Computed values

compound  space group  case  method  calculated band gap [eV]
YInGaN3  C2/m  at 12 GPa  HSE06@PBE  1.96
In2GaP2Sb  Imm2  -  PBEsol  0.29
ZrSi5N8  Pm  -2.4% (100) biaxial strain, out-of-plane dimension fixed  GFN1-xTB (tight binding)  1.59
Ag6InSn  P4/mmm  -1.5% biaxial strain in the (001) plane  PBE  0.00